- α-cristobalite SiO2(101) surface with 4.9 single silanol groups per nm², band of the bend of OH bonded to Si (mixed with the Si-O stretch of OH bonded to Si; the lower in wavenumber of 2 such; 3 modes per cell) at the reacting site before the step O-H* + Si(nPr)Cl3 → O-Si(nPr)Cl2* + HCl, 1.6 nm² surface cell: r2SCAN+rVV10 relative contribution of the named vibration to the band 64 %
- unpassivated Si(100) reconstructed into asymmetric dimers with p(2×2) periodicity, band of the antisymmetric deformation of CH3 bonded to N (mixed with the antisymmetric deformation of CH3 bonded to C; scissor of CH2 bonded to C and N; 10 modes per cell) at the reacting site after the step Hf(NEtMe)4 → Hf(NEtMe)3* + NEtMe*, 1.2 nm² surface cell: r2SCAN+rVV10 (remark: the product may have lower forms) relative contribution of the named vibration to the band 54 %
- β-Si3N4(0001) with surface densities of 6.0 nm⁻² for NH2 and 6.0 nm⁻² for NH, band of the rock of CH3 bonded to C (mixed with the C-C stretch of CH2 bonded to C and Si; C-C stretch of CH3 bonded to C; the lower in wavenumber of 2 such; one mode per cell) at the reacting site after the step N-H* + Si(nPr)Cl3 → N-Si(nPr)Cl2* + HCl, 1.5 nm² surface cell: r2SCAN+rVV10 (remark: the product may have lower forms) relative contribution of the named vibration to the band 36 %